Relaxed structures from a DFT study of Sn on Cd's site at the Te core of the 30° Shockley partial in CdTe (F-43m)

They can include metastable forms and reference structures, such as a clean host or a free molecule. Learned potentials proposed many of the starting structures, and made any amorphous part.

The defect in the dipole's cell (Cd287SnTe288, charge +1, net moment 1 μB), relaxed in r2SCAN:
576
Lattice="24.8616 -22.7179 1.0841 23.4425 22.7179 -1.3517 0 0 18.5481" pbc="T T T"
Cd 33.179 11.868 -0.656
Cd 17.084 11.752 -0.556
Te 17.119 14.614 -0.552
Te 27.886 7.087 -0.456
Cd 22.489 7.998 -0.451
Cd 30.541 8.06 -0.526
Te 22.475 10.842 -0.489
Te 30.519 10.886 -0.545
Cd 25.152 11.797 -0.486
Te 25.169 14.637 -0.458
Cd 19.811 15.55 -0.471
Cd 27.845 15.606 -0.495
Cd 27.957 4.256 -0.362
Te 19.876 18.402 -0.386
Te 27.887 18.441 -0.406
Cd 22.57 19.368 -0.363
Te 30.878 -0.507 -0.134
Cd 17.441 0.384 -0.101
Cd 25.526 0.47 -0.143
Cd 33.488 0.518 -0.133
Te 20.378 -4.26 0.135
Cd 23.036 -3.314 0.056
Cd 31.106 -3.346 0.101
Te 36.621 -4.213 0.199
Cd 36.6 -7.099 0.317
Cd 15.022 -3.261 0.311
Te 17.778 -8.045 0.36
Cd 12.419 -7.086 0.635
Cd 39.33 -3.387 0.608
Te 9.739 -8.033 0.748
Te 12.392 -4.279 0.734
Cd 7.12 -3.291 0.877
Te 39.592 -0.508 0.915
Te 47.584 -0.505 0.867
Cd 44.937 0.463 0.923
Te 7.218 -0.455 1.013
Cd 4.578 0.503 1.105
Te 4.864 3.334 1.323
Cd 7.577 4.264 1.336
Cd 39.95 4.38 1.328
Te 7.651 7.111 1.429
Te 39.927 7.182 1.414
Cd 10.371 7.971 1.531
Cd 37.235 0.761 1.569
Te 13.121 3.179 1.599
Te 37.25 3.516 1.64
Cd 34.537 8.134 1.633
Cd 13.068 11.785 1.633
Te 15.762 7.034 1.729
Te 34.534 10.945 1.653
Cd 15.786 4.175 1.79
Te 31.9 7.119 1.789
Cd 18.445 7.976 1.817
Te 18.442 10.831 1.77
Te 26.504 10.864 1.831
Cd 21.125 11.773 1.828
Cd 29.172 11.831 1.778
Te 21.153 14.622 1.848
Te 29.181 14.662 1.815
Cd 13.522 0.309 1.939
Te 21.267 3.297 1.933
Cd 31.935 4.298 1.869
Te 23.858 7.076 1.873
Cd 26.527 8.028 1.861
Cd 23.836 15.578 1.865
Cd 26.576 19.397 1.923
Te 29.31 3.295 1.964
Cd 23.935 4.238 1.966
Te 23.893 18.42 1.95
Te 18.848 -0.485 2.22
Te 26.877 -0.49 2.185
Te 34.871 -0.502 2.197
Cd 21.496 0.467 2.151
Cd 29.524 0.47 2.169
Cd 24.391 -18.446 2.443
Te 24.392 -4.258 2.38
Te 32.499 -4.265 2.434
Cd 19.008 -3.31 2.441
Cd 27.06 -3.324 2.369
Te 21.709 -19.426 2.517
Te 24.468 -15.611 2.528
Cd 27.152 -14.655 2.497
Te 27.177 -11.814 2.518
Cd 29.861 -10.88 2.53
Te 21.792 -8.032 2.545
Te 29.854 -8.033 2.486
Cd 24.463 -7.093 2.481
Cd 32.541 -7.126 2.538
Cd 35.188 -3.371 2.482
Cd 19.175 -14.622 2.627
Te 35.247 -11.878 2.607
Cd 21.828 -10.86 2.57
Te 37.946 -8.059 2.65
Te 16.359 -4.267 2.611
Te 19.151 -11.805 2.673
Cd 16.422 -7.082 2.67
Cd 40.643 -7.16 2.848
Cd 13.774 -10.846 2.861
Te 13.757 -8.032 2.937
Te 40.697 -4.293 2.925
Cd 43.412 -3.371 3.019
Cd 8.408 -7.08 3.075
Cd 11.108 -3.267 3.083
Te 8.436 -4.256 3.173
Te 43.592 -0.521 3.233
Cd 40.982 0.513 3.24
Cd 8.575 0.545 3.301
Te 3.261 -0.478 3.418
Te 11.185 -0.464 3.391
Cd 0.611 0.479 3.462
Te 41.18 3.317 3.63
Te 8.938 3.355 3.658
Cd 38.589 8.124 3.746
Cd 11.703 4.182 3.843
Te 11.701 7.045 3.877
Te 35.902 7.218 3.942
Cd 35.855 4.423 3.972
Cd 14.397 7.962 4.041
Te 14.408 10.831 3.967
Cd 33.18 11.876 3.98
Te 17.216 3.279 4.142
Te 19.819 7.071 4.147
Cd 30.542 8.064 4.11
Te 22.481 10.851 4.149
Te 30.521 10.89 4.091
Cd 17.093 11.765 4.085
Te 17.125 14.625 4.087
Cd 27.852 15.614 4.141
Te 33.286 3.323 4.195
Cd 19.887 4.227 4.24
Te 27.887 7.089 4.181
Cd 22.498 8.008 4.189
Cd 25.158 11.804 4.152
Te 25.176 14.644 4.179
Cd 19.818 15.556 4.169
Te 27.903 18.449 4.23
Te 25.304 3.298 4.295
Cd 27.957 4.257 4.275
Te 19.88 18.407 4.252
Cd 22.575 19.371 4.277
Te 14.917 -0.515 4.41
Te 22.861 -0.482 4.481
Te 30.879 -0.508 4.501
Cd 25.513 0.469 4.486
Cd 33.488 0.518 4.504
Cd 17.537 0.468 4.567
Cd 28.395 -18.438 4.728
Te 28.429 -4.263 4.696
Cd 23.026 -3.311 4.687
Cd 31.106 -3.347 4.739
Te 25.704 -19.406 4.755
Cd 20.425 -18.44 4.844
Te 28.485 -15.597 4.811
Cd 31.179 -14.662 4.833
Te 31.212 -11.812 4.85
Cd 25.837 -10.874 4.838
Te 25.815 -8.036 4.801
Cd 28.492 -7.106 4.8
Te 20.368 -4.258 4.757
Te 36.622 -4.212 4.836
Te 20.472 -15.613 4.935
Cd 23.152 -14.652 4.853
Te 23.158 -11.819 4.883
Cd 33.911 -10.909 4.918
Te 33.917 -8.043 4.865
Cd 20.438 -7.084 4.861
Cd 17.804 -10.858 4.994
Te 17.773 -8.04 4.978
Cd 36.601 -7.097 4.952
Cd 15.041 -3.286 4.958
Te 15.123 -11.782 5.166
Cd 39.33 -3.386 5.244
Cd 12.42 -7.077 5.273
Te 9.741 -8.024 5.384
Te 12.402 -4.264 5.387
Cd 7.138 -3.282 5.503
Te 47.587 -0.502 5.509
Te 39.591 -0.507 5.55
Te 7.255 -0.443 5.631
Cd 44.94 0.465 5.562
Cd 4.607 0.503 5.736
Cd 12.619 0.343 5.855
Te 4.867 3.336 5.958
Cd 7.576 4.274 5.973
Cd 39.951 4.38 5.964
Te 7.65 7.12 6.072
Te 39.928 7.182 6.051
Cd 37.233 0.761 6.205
Te 13.035 3.203 6.17
Cd 10.361 8 6.19
Te 37.25 3.516 6.277
Cd 34.536 8.136 6.269
Te 34.533 10.947 6.289
Cd 13.069 11.796 6.274
Cd 15.754 4.096 6.428
Te 15.743 6.983 6.367
Te 31.899 7.12 6.426
Te 18.437 10.817 6.408
Cd 29.175 11.833 6.414
Cd 31.935 4.299 6.506
Te 23.863 7.079 6.512
Cd 18.417 7.956 6.455
Cd 26.531 8.031 6.499
Te 26.506 10.867 6.469
Cd 21.119 11.767 6.466
Te 21.155 14.618 6.486
Te 29.183 14.665 6.452
Cd 23.838 15.578 6.502
Te 21.275 3.297 6.571
Te 29.31 3.295 6.601
Cd 23.939 4.241 6.604
Te 23.902 18.421 6.587
Cd 26.586 19.4 6.559
Te 26.874 -0.49 6.813
Te 34.87 -0.502 6.834
Cd 21.516 0.466 6.792
Cd 29.522 0.469 6.803
Te 18.875 -0.479 6.883
Te 24.388 -4.258 7.009
Cd 27.056 -3.324 7.002
Cd 24.393 -18.446 7.08
Cd 27.156 -14.656 7.133
Te 29.855 -8.034 7.124
Cd 24.461 -7.092 7.114
Te 32.499 -4.266 7.071
Cd 35.188 -3.372 7.119
Cd 19.002 -3.308 7.065
Te 21.71 -19.424 7.154
Te 24.471 -15.61 7.165
Te 27.179 -11.815 7.156
Cd 21.827 -10.859 7.204
Cd 29.864 -10.882 7.167
Te 21.79 -8.032 7.176
Cd 32.543 -7.128 7.175
Cd 19.176 -14.622 7.261
Te 35.244 -11.855 7.253
Te 19.151 -11.805 7.302
Te 37.946 -8.05 7.289
Cd 16.432 -7.091 7.3
Te 16.369 -4.285 7.262
Cd 13.772 -10.842 7.497
Cd 40.644 -7.156 7.486
Te 13.76 -8.028 7.573
Te 40.697 -4.289 7.563
Cd 8.409 -7.075 7.712
Cd 43.411 -3.369 7.655
Cd 11.115 -3.262 7.738
Te 8.44 -4.251 7.811
Te 43.588 -0.52 7.868
Cd 40.978 0.514 7.876
Cd 8.572 0.503 7.961
Te 3.285 -0.475 8.052
Te 11.182 -0.468 8.12
Cd 0.63 0.477 8.098
Te 8.911 3.331 8.297
Te 41.181 3.318 8.266
Cd 38.588 8.122 8.382
Cd 11.663 4.159 8.455
Te 11.696 7.03 8.516
Cd 35.854 4.422 8.608
Te 35.901 7.217 8.577
Te 14.406 10.822 8.602
Cd 33.179 11.874 8.617
Cd 14.392 7.952 8.666
Cd 30.542 8.064 8.747
Te 30.52 10.891 8.728
Cd 17.09 11.76 8.719
Te 17.123 14.621 8.723
Te 17.204 3.233 8.775
Te 33.285 3.322 8.831
Te 19.811 7.056 8.78
Te 27.887 7.09 8.819
Cd 22.489 8.001 8.823
Te 22.478 10.845 8.786
Cd 25.155 11.801 8.788
Te 25.176 14.641 8.817
Cd 19.815 15.554 8.803
Cd 27.852 15.611 8.779
Te 14.915 -0.607 8.892
Te 25.307 3.298 8.933
Cd 19.866 4.209 8.867
Cd 27.959 4.259 8.913
Te 19.878 18.405 8.887
Te 27.905 18.447 8.869
Cd 22.572 19.37 8.908
Te 22.883 -0.485 9.117
Te 30.876 -0.509 9.136
Cd 25.531 0.47 9.123
Cd 33.485 0.517 9.14
Cd 17.465 0.401 9.229
Te 28.427 -4.263 9.331
Cd 23.03 -3.315 9.322
Te 25.706 -19.406 9.393
Cd 28.397 -18.44 9.364
Te 25.812 -8.035 9.436
Cd 28.49 -7.107 9.436
Te 20.373 -4.262 9.383
Cd 31.105 -3.348 9.375
Cd 20.425 -18.437 9.481
Te 28.485 -15.599 9.45
Cd 23.152 -14.651 9.488
Cd 31.178 -14.66 9.476
Te 23.157 -11.818 9.519
Te 31.212 -11.811 9.492
Cd 25.836 -10.873 9.474
Te 33.916 -8.038 9.508
Cd 20.44 -7.086 9.496
Te 36.621 -4.21 9.475
Te 20.471 -15.61 9.572
Cd 17.808 -10.872 9.628
Cd 33.909 -10.903 9.567
Te 17.78 -8.055 9.609
Cd 36.6 -7.095 9.593
Cd 15.077 -3.27 9.644
Te 15.122 -11.784 9.801
Cd 12.419 -7.081 9.909
Cd 39.33 -3.385 9.883
Te 9.741 -8.025 10.02
Te 12.423 -4.271 10.032
Cd 7.141 -3.288 10.145
Te 47.583 -0.503 10.134
Te 39.591 -0.506 10.188
Cd 44.937 0.467 10.195
Te 7.262 -0.451 10.303
Cd 4.612 0.499 10.385
Cd 12.881 0.357 10.523
Te 4.861 3.333 10.6
Cd 7.567 4.269 10.608
Cd 39.95 4.379 10.601
Te 7.65 7.114 10.713
Te 39.927 7.181 10.687
Cd 37.231 0.76 10.843
Te 13.054 3.225 10.788
Cd 10.366 7.982 10.834
Te 37.249 3.515 10.913
Cd 34.536 8.132 10.906
Te 34.532 10.944 10.925
Cd 13.068 11.786 10.91
Cd 15.772 4.118 11.045
Te 15.748 6.993 10.999
Te 18.436 10.817 11.043
Cd 31.936 4.297 11.143
Te 23.859 7.079 11.147
Te 31.899 7.118 11.062
Cd 18.426 7.958 11.088
Cd 26.528 8.032 11.135
Te 26.506 10.867 11.106
Cd 21.118 11.765 11.102
Cd 29.175 11.836 11.052
Te 21.15 14.615 11.122
Te 29.189 14.668 11.09
Cd 23.833 15.574 11.137
Te 21.27 3.295 11.202
Te 29.311 3.294 11.238
Cd 23.936 4.242 11.239
Te 23.89 18.417 11.221
Cd 26.572 19.395 11.19
Cd 21.546 0.469 11.425
Cd 29.525 0.469 11.441
Te 18.912 -0.5 11.504
Te 26.878 -0.49 11.455
Te 34.868 -0.502 11.471
Te 24.39 -4.258 11.647
Cd 27.058 -3.324 11.639
Cd 24.394 -18.445 11.717
Te 32.497 -4.266 11.709
Cd 19.034 -3.325 11.707
Te 21.71 -19.423 11.791
Te 24.469 -15.61 11.802
Cd 27.153 -14.655 11.77
Te 27.176 -11.814 11.793
Cd 21.826 -10.86 11.84
Cd 29.861 -10.882 11.807
Te 21.789 -8.032 11.813
Te 29.853 -8.034 11.762
Cd 24.46 -7.092 11.752
Cd 32.54 -7.128 11.818
Cd 35.186 -3.371 11.757
Cd 19.175 -14.623 11.899
Te 35.245 -11.87 11.894
Te 19.149 -11.806 11.943
Te 37.946 -8.058 11.926
Cd 16.442 -7.143 11.941
Te 16.409 -4.334 11.904
Cd 13.771 -10.852 12.134
Cd 40.643 -7.16 12.123
Te 13.759 -8.038 12.209
Te 40.697 -4.292 12.199
Cd 8.418 -7.07 12.349
Cd 43.411 -3.37 12.292
Cd 11.143 -3.276 12.377
Te 8.46 -4.243 12.45
Te 43.59 -0.521 12.503
Cd 40.98 0.514 12.514
Cd 8.603 0.505 12.623
Te 3.256 -0.48 12.679
Te 11.259 -0.442 12.727
Cd 0.606 0.48 12.729
Te 8.908 3.328 12.938
Te 41.18 3.317 12.903
Cd 38.589 8.119 13.02
Cd 11.654 4.134 13.068
Cd 35.854 4.421 13.246
Te 11.701 7.002 13.163
Te 35.901 7.216 13.215
Te 14.403 10.812 13.241
Cd 14.394 7.942 13.303
Cd 33.182 11.874 13.253
Te 15.018 -0.653 13.422
Te 17.204 3.224 13.404
Te 19.806 7.051 13.418
Cd 30.542 8.063 13.383
Te 22.472 10.84 13.423
Te 30.522 10.89 13.365
Cd 17.088 11.754 13.357
Cd 25.149 11.795 13.425
Te 17.121 14.615 13.36
Cd 19.813 15.55 13.441
Cd 27.843 15.601 13.413
Te 33.285 3.322 13.469
Cd 19.869 4.204 13.502
Cd 27.958 4.258 13.548
Te 27.887 7.089 13.454
Cd 22.485 7.996 13.461
Te 25.167 14.635 13.453
Te 19.875 18.402 13.525
Te 27.882 18.437 13.5
Cd 22.57 19.368 13.547
Te 25.306 3.297 13.568
Te 22.882 -0.484 13.765
Te 30.877 -0.507 13.776
Cd 17.564 0.407 13.848
Cd 25.531 0.47 13.765
Cd 33.487 0.517 13.778
Te 25.703 -19.406 14.031
Cd 28.395 -18.439 14.007
Te 20.385 -4.268 14.034
Te 28.426 -4.262 13.969
Cd 23.04 -3.314 13.964
Cd 31.104 -3.346 14.012
Cd 20.424 -18.438 14.118
Te 28.483 -15.598 14.088
Cd 23.149 -14.651 14.125
Cd 31.176 -14.663 14.115
Te 31.211 -11.815 14.129
Cd 25.833 -10.873 14.111
Te 25.81 -8.034 14.074
Te 33.916 -8.049 14.145
Cd 20.445 -7.094 14.138
Cd 28.488 -7.105 14.073
Te 36.62 -4.214 14.111
Te 20.469 -15.61 14.21
Te 23.154 -11.817 14.157
Cd 33.911 -10.916 14.21
Cd 36.598 -7.099 14.228
Cd 17.809 -10.874 14.275
Te 17.783 -8.057 14.267
Cd 15.111 -3.336 14.255
Te 15.123 -11.787 14.439
Cd 12.425 -7.087 14.546
Cd 39.329 -3.387 14.519
Te 9.744 -8.024 14.658
Te 12.437 -4.268 14.676
Cd 7.117 -3.312 14.772
Te 39.591 -0.508 14.825
Te 47.581 -0.505 14.775
Cd 44.935 0.464 14.833
Te 7.21 -0.473 14.895
Cd 4.572 0.507 15.004
Te 4.867 3.333 15.238
Cd 39.95 4.379 15.239
Sn 12.907 0.179 15.287
Cd 7.58 4.267 15.268
Te 39.927 7.181 15.325
Te 13.059 3.162 15.424
Te 7.651 7.11 15.352
Cd 37.233 0.76 15.48
Cd 10.375 7.953 15.491
Cd 34.536 8.133 15.543
Cd 13.064 11.783 15.546
Te 37.249 3.515 15.551
Te 15.736 6.968 15.638
Te 34.533 10.945 15.563
Cd 15.816 4.092 15.707
Te 31.899 7.119 15.699
Cd 18.415 7.946 15.728
Te 18.43 10.806 15.681
Te 26.499 10.859 15.742
Cd 21.113 11.759 15.74
Cd 29.168 11.821 15.689
Te 29.169 14.651 15.726
Te 21.269 3.296 15.84
Cd 31.935 4.298 15.78
Te 23.858 7.075 15.783
Cd 26.527 8.025 15.772
Te 21.148 14.61 15.759
Cd 23.83 15.572 15.775
Cd 26.572 19.395 15.832
Te 29.31 3.295 15.875
Cd 23.937 4.238 15.875
Te 23.889 18.415 15.86
Te 26.877 -0.489 16.097
Te 34.87 -0.502 16.108
Cd 21.541 0.473 16.073
Cd 29.524 0.47 16.081
Te 18.903 -0.498 16.163
Te 24.392 -4.258 16.291
Te 32.497 -4.265 16.345
Cd 19.04 -3.326 16.35
Cd 27.06 -3.323 16.28
Te 21.707 -19.425 16.428
Cd 24.39 -18.445 16.354
Te 24.466 -15.61 16.438
Cd 27.15 -14.654 16.407
Te 27.174 -11.813 16.429
Cd 29.859 -10.88 16.442
Te 29.852 -8.033 16.397
Cd 24.462 -7.092 16.392
Cd 35.187 -3.372 16.393
Cd 19.175 -14.623 16.539
Te 35.248 -11.893 16.533
Cd 21.826 -10.86 16.481
Te 21.791 -8.032 16.457
Cd 32.539 -7.126 16.45
Te 19.151 -11.806 16.588
Te 37.944 -8.062 16.562
Cd 16.436 -7.118 16.588
Te 16.403 -4.304 16.565
Cd 13.773 -10.851 16.77
Te 13.761 -8.037 16.847
Cd 40.641 -7.162 16.759
Te 40.695 -4.295 16.836
Cd 43.409 -3.372 16.929
Cd 8.398 -7.103 16.989
Cd 11.057 -3.292 16.981
Te 8.399 -4.282 17.085
Te 43.589 -0.522 17.142
Cd 8.534 0.466 17.203
Cd 40.98 0.513 17.151
Te 3.262 -0.48 17.32
Cd 0.611 0.477 17.369
Te 11.107 -0.534 17.518
Te 41.179 3.317 17.541
Te 8.92 3.29 17.576
Cd 38.589 8.122 17.658
Cd 11.691 4.021 17.802
Te 11.712 6.928 17.797
Cd 35.855 4.423 17.882
Te 35.901 7.218 17.852
Cd 14.38 7.936 17.942
Te 14.4 10.807 17.873
Te 17.207 3.233 18.068
Te 33.285 3.323 18.106
Cd 19.873 4.206 18.144
Te 19.811 7.053 18.053
Te 14.827 -0.543 18.17
Te 25.304 3.297 18.206
Te 22.875 -0.484 18.409
Cd 28.392 -18.44 18.642
Te 28.428 -4.262 18.608
Te 25.702 -19.407 18.666
Te 28.48 -15.599 18.722
Cd 31.171 -14.66 18.749
Cd 25.834 -10.873 18.749
Te 25.813 -8.035 18.712
Cd 28.49 -7.105 18.711
Cd 20.424 -18.439 18.755
Te 20.47 -15.612 18.849
Cd 23.15 -14.652 18.764
Te 23.156 -11.819 18.795
Te 31.21 -11.812 18.762
Cd 33.909 -10.908 18.833
Te 33.916 -8.043 18.777
Cd 20.442 -7.087 18.778
Cd 17.806 -10.863 18.914
Te 15.123 -11.783 19.077
